DFT (r2SCAN) predicts that RbTlSbF5 in Cmcm has a minimum Sb–F interatomic distance of 1.96 angstrom, a minimum Rb–F interatomic distance of 2.77 angstrom and a minimum Tl–F interatomic distance of 2.87 angstrom.

DFT (r2SCAN) gives niobium palladium telluride (NbPd6Te) in P4/mmm a mean net atomic charge of Nb from Bader analysis of 1.56 e, a mean net atomic charge of Pd from Bader analysis of -0.27 e and a mean net atomic charge of Te from Bader analysis of 0.08 e.

r2SCAN+rVV10 predicts that ordered Cd0.75Zn0.25Te in I-42m has a bulk elastic modulus of 45 GPa.

hybrid DFT (HSE06) predicts that TlPtH2Cl8 in C2/m has a computed minimum direct energy gap of 0.98 eV and a computed fundamental gap including spin–orbit effects of 0.81 eV.

DFT (r2SCAN) predicts that intermetallic Pd12Cu6Bi in R-3 has a mean net atomic charge of Pd from Bader analysis of -0.19 e, a mean net atomic charge of Cu from Bader analysis of 0.26 e and a mean net atomic charge of Bi from Bader analysis of 0.74 e.

DFT (r2SCAN) gives intermetallic Ba3AlSn3 in C2/m a minimum Al–Sn interatomic distance of 2.79 angstrom, a shortest Sn–Sn distance of 2.99 angstrom, a minimum Ba–Sn interatomic distance of 3.35 angstrom and a minimum Ba–Al interatomic distance of 3.62 angstrom.

DFT (r2SCAN) gives Bi2WO6 in P42/mnm a computed band gap Eg of 1.77 eV.

DFT (r2SCAN) predicts that intermetallic Zr6Co2Ag in Immm has a C_abs/V of a small sphere in water (400–700 nm) of 14 μm²/μm³ and a C_abs/V of a small sphere in water (700–1350 nm) of 4.4 μm²/μm³.

DFT (r2SCAN) gives intermetallic YbZn13 in Fm-3c an unscreened intraband plasma energy of 3.53 eV, a lowest plasmon energy ħω_pl of 11.72 eV, a negative of the ratio of the real to the imaginary part of the permittivity at 633 nm of 0.08, an opaque-surface solar absorptance α_sol of 32 %, a daylight transmittance of a 10 nm film of 9 % and a mean interband ε″ (800–2500 nm) of 52.

r2SCAN+rVV10 gives intermetallic Ca2Au2Bi in P4/mbm an occupation n_5d per Au atom of 9.8, an occupied Au 5d band centre relative to EF of -4.74 eV, an occupation n_6s per Bi atom of 1.9, an occupied Bi 6s band centre relative to EF of -10.95 eV, an occupation n_6p per Bi atom of 4.0 and an occupied Bi 6p band centre relative to EF of -2.50 eV.

DFT (r2SCAN) predicts that potassium copper selenide (KCu2Se2) in I4/mmm has a zz component of the K electric-field-gradient tensor in its principal axis system of -0.55 ×10²¹ V/m², a potassium electric field gradient (EFG) asymmetry parameter of 0.00, a magnitude of the K quadrupole coupling constant of 0.805 MHz, a highest ν_NQR(K) of 0.402 MHz, a zz component of the Cu electric-field-gradient tensor in its principal axis system of 2.28 ×10²¹ V/m² and a copper electric field gradient (EFG) asymmetry parameter of 0.00.

DFT (r2SCAN) predicts that intermetallic ScZr3Ni2 in Pmc21 has an ε″ (interband, 0.5 eV) of 82, an ε″ (interband, 0.75 eV) of 56, an ε″ (interband, 1 eV) of 38, an ε″ (interband, 1.25 eV) of 33, an ε″ (interband, 1.5 eV) of 26 and an ε″ (interband, 2 eV) of 21.

r2SCAN+rVV10 gives C16H11NO2 in P-1 a minimum H–N interatomic distance of 1.02 angstrom, a minimum C–H interatomic distance of 1.08 angstrom, a minimum C–O interatomic distance of 1.22 angstrom, a minimum C–N interatomic distance of 1.34 angstrom and a shortest C–C distance of 1.38 angstrom.

DFT (r2SCAN) predicts that intermetallic HfZr4Ag in P4/mmm has a mean atomic volume of 22.0 Å³ per atom.

DFT (r2SCAN) gives intermetallic Ti6CrFe5 in Immm a mean net atomic charge of Ti from Bader analysis of 1.18 e, a mean net atomic charge of Cr from Bader analysis of -0.55 e and a mean net atomic charge of Fe from Bader analysis of -1.31 e.

r2SCAN+U shifted to the HSE06 gap gives Na3Co(AsO4)(CO3) in P21 a refractive index n (λ → ∞) of 1.65, an ε∞ of 2.72, a n at 589 nm of 1.67, a Δn(λ → ∞) of 0.077, a birefringence Δn at 589 nm of 0.080 and an Abbe number (νd) of 45.